Calculated properties

## bixbyite indium oxide [Ia-3], pair made of Al on the In site and Mo on the In site, charge +1, spin 1, on the In site with 6 O at a mean 2.18 Å and the In site with 6 O at a mean 2.19 Å, about C1 symmetry, nucleus: In with 6 O at 2.16 to 2.28 Å, 3.38 Å from the atom with the most spin
DD-PBE0 on HSE06 geometries results
indium-115 quadrupole coupling constant eQV_zz/h: 181 MHz
spin-up minus spin-down electron count in the atom's Voronoi cell: 0.011 electrons